rev-vdW-DF2 run on the reaction Rh(acac)3* → Rh(acac)2* + acac* on Rh(111) precovered with 3.8 CO per nm², 1.57 nm² cell, acac: acetylacetonate (remark: DFT didn't follow the whole path) finished: Rh-O distance in the transition state (breaking bond) = 2.32 Å, magnitude of the transition state's imaginary frequency (rigid slab) = 71 cm-1, net Bader charge on the adsorbate in the transition state = -0.46 e, zero-point correction to the forward barrier = -0.04 eV